Calculated properties

compound  symmetry  case  functional  remark  result
MnOs  Pmma  -  r2SCAN+DMFT at 600 K with a fixed double counting, paramagnetic, with an assumed rate for phonons  with mostly assumed scattering  ρ_DMFT(600 K) 22.8 μΩ cm
TbFe₆Sn₆  Cmcm  -  r2SCAN+DMFT at 600 K with a fixed double counting, paramagnetic, with an assumed rate for phonons  -  ρ_DMFT(600 K) 185 μΩ cm
Ta6Co16Ge7  Fm-3m  -  r2SCAN+DMFT at 600 K with a fixed double counting, paramagnetic, with an assumed rate for phonons  with mostly assumed scattering  ρ_DMFT(600 K) 207 μΩ cm; Seebeck coefficient S of the paramagnetic phase at T = 600 K from DMFT -12 μV K⁻¹
Y₂Mn₅Co₁₂  R3̄m  -  r2SCAN+DMFT at 600 K with a fixed double counting, paramagnetic, with an assumed rate for phonons  -  ρ_DMFT(600 K) 96 μΩ cm; Seebeck coefficient S of the paramagnetic phase at T = 600 K from DMFT 0.0 μV K⁻¹
CsCr₂Te₄  P2/m  -  r2SCAN+DMFT at 600 K with a fixed double counting, paramagnetic, with an assumed rate for phonons  with mostly assumed scattering  ρ_DMFT(600 K) 234 μΩ cm; Seebeck coefficient S at T = 600 K from dynamical mean-field theory -21.2 μV K⁻¹
MnFeP₂  Pmc2₁  -  r2SCAN+DMFT at 600 K with a fixed double counting, paramagnetic, with an assumed rate for phonons  -  ρ_DMFT(600 K) 170 μΩ cm
Dy5Co2Au  I4/mcm  -  r2SCAN+DMFT at 600 K with a fixed double counting, paramagnetic, with an assumed rate for phonons  with mostly assumed scattering  ρ_DMFT(600 K) 106 μΩ cm; Seebeck coefficient S at T = 600 K from dynamical mean-field theory 2.2 μV K⁻¹
Fe₄AlGe  C2/m  -  r2SCAN+DMFT at 600 K with a fixed double counting, paramagnetic, with an assumed rate for phonons  -  ρ_DMFT(600 K) 111 μΩ cm; Seebeck coefficient S at T = 600 K from dynamical mean-field theory -1.6 μV K⁻¹
Fe₂NiB  Pnma  -  r2SCAN+DMFT at 600 K with a fixed double counting, paramagnetic, with an assumed rate for phonons  -  ρ_DMFT(600 K) 115 μΩ cm
Co₂CrGa  Fm3̄m  -  r2SCAN+DMFT at 600 K with a fixed double counting, paramagnetic, with an assumed rate for phonons  -  ρ_DMFT(600 K) 129 μΩ cm
V3N2  R-3c  -  r2SCAN+DMFT at 600 K, paramagnetic, with an assumed rate for phonons  with mostly assumed scattering  ρ_DMFT(600 K) 66 μΩ cm; Seebeck coefficient S at T = 600 K from dynamical mean-field theory -3.6 μV K⁻¹
WMn2Ni9  P4/mmm  -  r2SCAN+DMFT at 600 K with a fixed double counting, paramagnetic, with an assumed rate for phonons  -  ρ_DMFT(600 K) 145 μΩ cm; Seebeck coefficient S at T = 600 K from dynamical mean-field theory 19.7 μV K⁻¹
CaLu₂Co₉  R3̄m  -  r2SCAN+DMFT at 600 K with a fixed double counting, paramagnetic, with an assumed rate for phonons  -  ρ_DMFT(600 K) 96 μΩ cm
Fe₂Co₃Ge  P3̄m1  -  r2SCAN+DMFT at 600 K with a fixed double counting, paramagnetic, with an assumed rate for phonons  -  ρ_DMFT(600 K) 153 μΩ cm; Seebeck coefficient S of the paramagnetic phase at T = 600 K from DMFT -26 μV K⁻¹
FeCo₂B  Pnma  -  r2SCAN+DMFT at 600 K with a fixed double counting, paramagnetic, with an assumed rate for phonons  -  ρ_DMFT(600 K) 91 μΩ cm
MnGa₃  P4₂/mnm  -  r2SCAN+DMFT at 600 K with a fixed double counting, paramagnetic, with an assumed rate for phonons  -  ρ_DMFT(600 K) 340 μΩ cm
Lu2Co12P7  P-6  -  r2SCAN+DMFT at 600 K with a fixed double counting, paramagnetic, with an assumed rate for phonons  -  ρ_DMFT(600 K) 197 μΩ cm; Seebeck coefficient S at T = 600 K from dynamical mean-field theory -28.1 μV K⁻¹
MnPd₄  I4/m  -  r2SCAN+DMFT at 600 K with a fixed double counting, paramagnetic, with an assumed rate for phonons  with mostly assumed scattering  ρ_DMFT(600 K) 37 μΩ cm; Seebeck coefficient S at T = 600 K from dynamical mean-field theory -46.7 μV K⁻¹
MnNi₃Ge₂  P6₃/mmc  -  r2SCAN+DMFT at 600 K with a fixed double counting, paramagnetic, with an assumed rate for phonons  -  ρ_DMFT(600 K) 108 μΩ cm; Seebeck coefficient S at T = 600 K from dynamical mean-field theory 16.3 μV K⁻¹
tetragonal Fe2B  I4/mcm  -  r2SCAN+DMFT at 600 K with a fixed double counting, paramagnetic, with an assumed rate for phonons  -  ρ_DMFT(600 K) 68 μΩ cm
MnPtZn₂  Pmmn  -  r2SCAN+DMFT at 600 K with a fixed double counting, paramagnetic, with an assumed rate for phonons  -  ρ_DMFT(600 K) 154 μΩ cm; Seebeck coefficient S of the paramagnetic phase at T = 600 K from DMFT 13 μV K⁻¹
Zr₃VFe₈  R3m  -  r2SCAN+DMFT at 600 K with a fixed double counting, paramagnetic, with an assumed rate for phonons  -  ρ_DMFT(600 K) 101 μΩ cm
FeCoNi₃  Cmcm  -  r2SCAN+DMFT at 600 K with a fixed double counting, paramagnetic, with an assumed rate for phonons  -  ρ_DMFT(600 K) 63.5 μΩ cm; Seebeck coefficient S of the paramagnetic phase at T = 600 K from DMFT 16 μV K⁻¹
MnCo3Ge2  Pmma  double counting: fixed, bands: r2scan, kelvin: 600  r2SCAN+DMFT at 600 K with a fixed double counting, paramagnetic, with an assumed rate for phonons  -  ρ_DMFT(600 K) 122 μΩ cm; Seebeck coefficient S at T = 600 K from dynamical mean-field theory 2.6 μV K⁻¹